compound  case  functional  remark  result
amorphous SiO2 with a free OH density of 1.4 nm⁻²  etch step (*O)3SiF + HCl(g) → (*O)2SiClF + *OH (HCl breaking the Si-O back bond), 1.45 nm² slab cell, reaction at the Si with starting bonds of 1.58 Å to F and 1.62, 1.64 and 1.66 Å to O, of which the 1.66 Å one is cleaved  rev-vdW-DF2//r2SCAN+rVV10  not checked against measurements; one patch of a glass that a learned potential made; one site of one small amorphous model; the surface is metastable, as it has a lower form  E_ads = E(surface + reactant) − E(surface) − E(reactant) -0.30 eV; ΔE_rxn from isolated reactants to product -0.93 eV; net energy change from non-interacting reactants to product at the preferred site among those tested -1.07 eV
otherwise H-covered Si(110)  reaction Si2H6(g) → SiH3* + SiH3* (dissociative adsorption) at two bonded surface atoms (bare Si and bare Si), 1.25 nm² cell  r2SCAN+rVV10  not checked against measurements  adsorption energy before reaction, E(adsorbed) − E(separated) -0.47 eV; energy of reaction, from isolated reactants to product -2.56 eV